{"compound": "ordered Sn0.3125Ge0.6875", "space_group": "Pmm2", "system": "neutral Va_Sn (site 1 of 3), 32-atom cell, Sn-rich", "method": "GGA-PBEsol", "formation energy [eV]": 2.32}
{"compound": "GeSb2Se2Te2", "space_group": "R3m", "system": "neutral Te vacancy (3-fold site), 28-atom cell, from the pure elements", "method": "PET-OMat-S (machine-learned potential)", "remark": "doubtful: it includes the strain energy of another functional's geometry", "formation energy [eV]": 1.19}
{"compound": "ordered Mg0.5Zn0.5S0.75Se0.25", "space_group": "P3m1", "system": "neutral Se_S (next to 3 Mg and 1 Zn), 32-atom cell, from the pure elements", "method": "PET-OMAD-S (machine-learned potential)", "formation energy [eV]": 0.52}
{"compound": "ordered PdTe0.5Se1.5", "space_group": "P21", "system": "neutral Va_Se (site 2 of 3), 24-atom cell, from the pure elements", "method": "SCAN", "remark": "doubtful: it includes the strain energy of another functional's geometry", "formation energy [eV]": 2.02}